Simulation summary

Compound; Space group; Method; Net moment [μB per atom]
AuZnLiBr₄; Pc, monoclinic; r2SCAN+rVV10; 0.00
InK₃Br₂Cl₂; Cmmm, orthorhombic; r2SCAN+rVV10; 0.00
Ba3Ge3H2; C2/m; r2SCAN+rVV10; 0.00
AlPN₂; P2₁, monoclinic; r2SCAN; 0.00
joséite-B (Bi₄Te₂S); -; r2SCAN+rVV10; 0.00
monoclinic CaGe₂O₅; -; r2SCAN+rVV10; 0.00
BiPO₄; P3₂21, trigonal; r2SCAN+rVV10; 0.00
UO₆S; P3₁, trigonal; r2SCAN; 0.00